{"compound": "YSc4In3N8", "space_group": "C2/m", "system": "C substituting for N (next to 2 In, 2 Sc and 2 Y), 1 in 16", "method": "MS0", "remark": "doubtful: it includes the strain energy of another functional's geometry", "ΔE_sub [eV]": 3.79}
{"compound": "tetragonal Ru₅Nb₃B₂", "space_group": "P4/mbm", "system": "P_B defect, 1 in 8", "method": "MACE-MPA-0 (machine-learned potential)", "ΔE_sub [eV]": 0.28}
{"compound": "monoclinic Ru₂CaSr₃O₉", "space_group": "P2₁/c", "system": "Ba_Sr defect (site 3 of 3), 1 in 12", "method": "r2SCAN meta-GGA", "remark": "not the ground state", "ΔE_sub [eV]": 0.10}
{"compound": "tetragonal ZnPdLaGe₂", "space_group": "I4̄m2", "system": "Ni_Zn defect, 1 in 5", "method": "optPBE-vdW", "ΔE_sub [eV]": -0.24}
{"compound": "MgLa3Al2", "space_group": "P-3m1", "system": "Zr substituting for La (next to 4 Al and 4 Mg), 1 in 18", "method": "r2SCAN meta-GGA", "ΔE_sub [eV]": 0.41}
{"compound": "chalcopyrite AlCuTe₂", "system": "Ir_Cu defect, 1 in 8", "method": "DFT (PBEsol)", "remark": "doubtful", "ΔE_sub [eV]": 2.13}
{"compound": "fluorite CaF₂", "system": "Cd_Ca defect, 1 in 16", "method": "HSE06 hybrid DFT", "ΔE_sub [eV]": 5.28}
{"compound": "CdHg2ZnTe4", "space_group": "P-42m", "system": "B substituting for Zn, 1 in 4", "method": "r2SCAN meta-GGA", "remark": "doubtful", "ΔE_sub [eV]": 3.11}
{"compound": "rhombohedral Ag₂SrLi₂P₂", "space_group": "R3̄m", "system": "S_P defect, 1 in 8", "method": "r2SCAN meta-GGA", "ΔE_sub [eV]": -0.44}
{"compound": "hexagonal Al₉Ni₂Sr", "space_group": "P6/mmm", "system": "Cu_Ni defect, 1 in 12", "method": "r2SCAN meta-GGA", "ΔE_sub [eV]": 1.64}
{"compound": "trigonal Sn₃Ca₉O₂", "space_group": "P3̄m1", "system": "In_Sn defect (site 2 of 2), 1 in 6", "method": "HSE06 hybrid DFT", "remark": "doubtful: it includes the strain energy of another functional's geometry", "ΔE_sub [eV]": 1.22}
{"compound": "cubic CoV₃", "space_group": "Pm3̄n", "system": "Al_V defect, 1 in 24", "method": "r2SCAN meta-GGA", "ΔE_sub [eV]": -0.20}
{"compound": "monoclinic In₄P₂AsSb", "space_group": "Cm", "system": "Si_As defect (site 2 of 2), 1 in 4", "method": "AM05", "remark": "doubtful: it includes the strain energy of another functional's geometry", "ΔE_sub [eV]": 1.36}
{"compound": "TaIr", "space_group": "Pmma", "system": "As substituting for Ir (site 1 of 2), 1 in 12", "method": "r2SCAN meta-GGA", "ΔE_sub [eV]": 1.55}
{"compound": "La5B2N4O2", "space_group": "P-1", "system": "Cl substituting for O, 1 in 4", "method": "HSE06 hybrid DFT", "ΔE_sub [eV]": 3.03}
{"compound": "hexagonal RuWB₄", "space_group": "P6̄m2", "system": "Mo_W defect, 1 in 4", "method": "PET-MAD-S 1.6 (machine-learned potential)", "ΔE_sub [eV]": 0.00}
{"compound": "triclinic RbSb₂Se₄", "space_group": "P1̄", "system": "S_Se defect (site 3 of 4), 1 in 24", "method": "DFT (PBEsol)", "ΔE_sub [eV]": -0.13}
{"compound": "trigonal Hg₂Cd₂Se₃Te", "space_group": "P3m1", "system": "P_Se defect (next to 1 Cd and 3 Hg), 1 in 12", "method": "vdW-DF2", "remark": "doubtful: it includes the strain energy of another functional's geometry", "ΔE_sub [eV]": 1.35}
{"compound": "W2MoAl", "space_group": "P42/mmc", "system": "In substituting for Al, 1 in 8", "method": "r2SCAN+SOC", "remark": "doubtful: it includes the strain energy of another functional's geometry", "ΔE_sub [eV]": 1.82}
{"compound": "hexagonal Y₃Ca", "space_group": "P6̄m2", "system": "Hf_Y defect (next to 12 Y), 1 in 27", "method": "HSE06 hybrid DFT", "ΔE_sub [eV]": 0.43}
{"compound": "orthorhombic GaCu₂Pt₅", "space_group": "Pbam", "system": "Ag_Cu defect, 1 in 8", "method": "HSE06 hybrid DFT", "ΔE_sub [eV]": 0.80}
{"compound": "CaCu3Ir4O12", "space_group": "Im-3", "system": "Au substituting for Cu, 1 in 6", "method": "r2SCAN meta-GGA", "ΔE_sub [eV]": 1.64}
{"compound": "tetragonal ordered HgS₀.₄Te₀.₆", "space_group": "I4̄m2", "system": "As_S defect, 1 in 10", "method": "N12", "remark": "doubtful: it includes the strain energy of another functional's geometry", "ΔE_sub [eV]": 0.84}
{"compound": "delafossite LaCuO2", "space_group": "R-3m", "system": "Fe substituting for Cu, 1 in 8", "method": "optPBE-vdW", "ΔE_sub [eV]": 0.71}
{"compound": "orthorhombic GeSi₂C₂Sn", "space_group": "Pmm2", "system": "B_C defect (next to 4 Si), 1 in 8", "method": "r2SCAN meta-GGA", "ΔE_sub [eV]": 0.36}
{"compound": "orthorhombic Sc₅Ge₃", "space_group": "Fmmm", "system": "Zr_Sc defect (14-fold site), 1 in 20", "method": "HSE06 hybrid DFT", "ΔE_sub [eV]": 0.43}
{"compound": "CaPd4Bi2", "space_group": "P42/mnm", "system": "Sr substituting for Ca, 1 in 4", "method": "HSE06 hybrid DFT", "remark": "doubtful: it includes the strain energy of another functional's geometry", "ΔE_sub [eV]": -0.12}
{"compound": "tetragonal Al₂Ca₃O₆", "space_group": "I4/mmm", "system": "Se_O defect (next to 1 Al), 1 in 30", "method": "SevenNet-l3i5 (machine-learned potential)", "ΔE_sub [eV]": 4.30}
{"compound": "monoclinic Al₆AsSb₅", "space_group": "C2", "system": "Sn_Sb defect (site 2 of 3), 1 in 20", "method": "revTPSS", "remark": "doubtful: it includes the strain energy of another functional's geometry", "ΔE_sub [eV]": 1.13}
{"compound": "CaNi4Au8", "space_group": "C2/m", "system": "Ga substituting for Au (14-fold site), 1 in 16", "method": "r2SCAN meta-GGA", "ΔE_sub [eV]": -0.32}
{"compound": "cubic GaCa₃O", "space_group": "Pm3̄m", "system": "In_Ga defect, 1 in 8", "method": "r2SCAN-L", "remark": "doubtful: it includes the strain energy of another functional's geometry", "ΔE_sub [eV]": -0.18}
{"compound": "monoclinic Pt₂Te₃", "space_group": "C2/m", "system": "Ge_Pt defect (next to 3 Pt and 3 Te), 1 in 12", "method": "r2SCAN+SOC", "remark": "doubtful: it includes the strain energy of another functional's geometry", "ΔE_sub [eV]": 1.28}